DFT results

* In3Ga3P2As4 (P3m1), Si substituting for In (next to 4 P), 1 in 9: PET-OMat-S (machine-learned potential) substitution energy 0.50 eV
* stannite copper zinc tin selenide, Se-site Ge (Ge_Se), 1 of 16 replaced: PET-OMAD-S (machine-learned potential) substitution energy 1.83 eV
* La5Ag2Sb (I4/mcm), Ag-site Cu (Cu_Ag), 1 of 8 replaced: PET-MAD-S 1.6 (machine-learned potential) substitution energy 0.19 eV
* Zr2Co3Si5 (C2/c), Si-site Ge (Ge_Si) (site 1 of 3), 1 of 20 replaced: DFT-PBEsol substitution energy 0.70 eV
* AlB2-type zirconium boride (P6/mmm), Zr-site W (W_Zr), 1 of 8 replaced: DFT-PBEsol substitution energy 2.60 eV
* CdSn2Te3 (I4/mmm), Sn-site Ge (Ge_Sn), 1 of 10 replaced: hybrid DFT (HSE06) substitution energy 0.48 eV
* Rb2KAg3Sb2 (R-3m), K-site Na (Na_K), 1 of 4 replaced: WC (remark: doubtful: it includes the strain energy of another functional's geometry) substitution energy 0.72 eV
* NbIrCu4 (F-43m), Pd substituting for Cu, 1 in 16: hybrid DFT (HSE06) (remark: doubtful: it includes the strain energy of another functional's geometry) substitution energy 0.20 eV
* mullite-type Bi2Al4O9, Al-site Cd (Cd_Al) (6-fold site), 1 of 8 replaced: DFT (r2SCAN) (remark: doubtful) substitution energy 7.74 eV
* Sn5Ge8C (Cm), Sn-site Pb (Pb_Sn) (site 5 of 5), 1 of 15 replaced: AM05 (remark: doubtful: it includes the strain energy of another functional's geometry) substitution energy 0.68 eV
* NaAuI4O12 (P1), Mo substituting for I (site 2 of 4), 1 in 8: DFT (r2SCAN) substitution energy -5.31 eV
* In4Ga4P3As5 (P3m1), Ga-site Si (Si_Ga) (site 3 of 4), 1 of 12 replaced: SCAN+rVV10 (remark: doubtful: it includes the strain energy of another functional's geometry) substitution energy 1.33 eV
* Zn2SnSiN4 (Pmn21), Si-site Bi (Bi_Si), 1 of 4 replaced: hybrid DFT (HSE06) (remark: doubtful: it includes the strain energy of another functional's geometry) substitution energy 7.19 eV
* Nb6WPd (I4/mmm), Nb-site Ti (Ti_Nb) (next to 12 Nb, 1 Pd and 1 W), 1 of 24 replaced: hybrid DFT (HSE06) substitution energy 0.02 eV
* Ge7C5 (Cm), Ge-site Al (Al_Ge) (site 5 of 7), 1 of 21 replaced: hybrid DFT (HSE06) substitution energy -0.96 eV
* 2H-tantalum disulphide, Ta-site Hf (Hf_Ta), 1 of 8 replaced: r2SCAN+D3(BJ) substitution energy -0.78 eV
* SrZrGeO5 (C2/c), Zr-site Ta (Ta_Zr), 1 of 4 replaced: DFT (LDA) (remark: doubtful: it includes the strain energy of another functional's geometry) substitution energy 2.67 eV
* MgAu3Cu (C2/c), Mg-site Sn (Sn_Mg), 1 of 6 replaced: WC (remark: doubtful: it includes the strain energy of another functional's geometry) substitution energy 1.18 eV
* L12 Ag3In, Ag-site Nb (Nb_Ag), 1 of 24 replaced: MACE-MPA-0 (machine-learned potential) substitution energy 1.18 eV
* D03 triiron silicide, Fe-site Zr (Zr_Fe) (next to 4 Fe and 4 Si), 1 of 24 replaced: DFT (r2SCAN) substitution energy 0.84 eV
* L12 Ni3Fe, Ni-site Ta (Ta_Ni), 1 of 24 replaced: PET-OMat-S (machine-learned potential) substitution energy 0.21 eV
* delafossite AgAlO2 (R-3m), Zn substituting for Al, 1 in 7: SevenNet-0 (machine-learned potential) substitution energy 4.91 eV
* rock-salt GaTe (Fm-3m), I substituting for Te, 1 in 16: optB88-vdW (remark: doubtful: it includes the strain energy of another functional's geometry) substitution energy -0.43 eV
* anti-NiAs-type niobium(III) nitride, N-site F (F_N), 1 of 18 replaced: hybrid DFT (HSE06) substitution energy 2.05 eV